Compound & Case & Functional & Remark & Result \\
\hline
amorphous SiO$_{2}$ film surface with an areal OH density of 4.1/nm² & reaction O-[C3H9Si]* + Hf(MeCp)2Me2 → O-Hf(MeCp)2Me* + [C3H9Si]Me (Hf(MeCp)2Me2 = dimethylbis(methylcyclopentadienyl)hafnium) at a full inhibitor layer of (dimethylamino)trimethylsilane (bound by SiMe3(NMe2) + H* → SiC3H9* + C2H7N; 2.8 per nm²), lateral cell area: 1.45 nm² & optB88-vdW//r²SCAN+rVV10 & not checked against measurements; one patch of a glass that a learned potential made; the slab has a lower form & E(adsorbed products) − E(separated reactants) -0.39 eV; reaction energy to the fully separated products, referenced to the separated reactants -0.80 eV \\
elementary step H$_{2}$(ads) + Br(ads) → HBr(ads) + H(ads) on Mo(111) & - & RPBE//rev-vdW-DF2 & not checked against measurements & reaction energy relative to isolated adsorbed species, without coadsorbate interactions 1.46 eV \\